Calculated properties

r2SCAN on r2SCAN+rVV10 geometries predicts that a cubic-derived (Fm-3m) ZrO2 (100) film with 2 layers of metal ions and vacuum on both sides (clean surface, symmetry-constrained) (remark: not checked against measurements; keeps its phase only while its symmetry is held) has a surface energy (mean of both faces) of 2.84 J/m², an energy relative to the bulk monoclinic (P21/c) phase of 2453.7 meV per cation and a magnitude of the difference between its faces' vacuum levels of 0.00 eV.

r2SCAN on r2SCAN+rVV10 geometries predicts that an m-Hf0.5Zr0.5O2 (110) slab in vacuum (P21/c, 8 cation layers) (alternating Hf/Zr atomic layers, clean surfaces) (remark: not checked against measurements) has a surface energy (mean of both faces) of 1.58 J/m², an energy relative to the bulk monoclinic (P21/c) phase of 469.9 meV per cation, an energy of the crystal that it was cut from relative to the bulk monoclinic (P21/c) phase of 0.3 meV per cation and a magnitude of the difference between its faces' vacuum levels of 0.05 eV.

PBEsol on r2SCAN+rVV10 geometries predicts that a free-standing (101) film of 5 cation layers cut from tetragonal (P42/nmc) HfO2 (indexed on a 3.6 × 3.6 × 5.2 Å cell, with 1 × (3 O replaced by 2 N) on each face per 45 Å² cell) (remark: not checked against measurements; it may have no barrier to the lower form; only metastable) has a surface energy (mean of both faces, relative to the crystal and free NH3 and H2O at 0 K) of 2.89 J/m², an energy relative to the bulk monoclinic (P21/c) phase and free NH3 and H2O at 0 K of 941.3 meV per cation, an energy change from the bare film (per 3 O replaced by 2 N, taking up NH3 and giving off H2O, negative if favorable) of 4.600 eV and a magnitude of the difference between its faces' vacuum levels of 0.00 eV.